IrCo8 [I4/mmm] by LDA → calculated band-gap energy 0.0 eV
Rh5TlAl4 [P4/mmm], +1.2% shear strain between [100] and [001] by HSE03 → calculated band-gap energy 0.0 eV
hexagonal La3Pt2AuIn3 [P-62m] by HSE06 → calculated band-gap energy 0.0 eV
tetragonal ScTa2Ga4 [I4/mmm], (001) in-plane biaxial strain of +0.75% by PBEsol → calculated band-gap energy 0.0 eV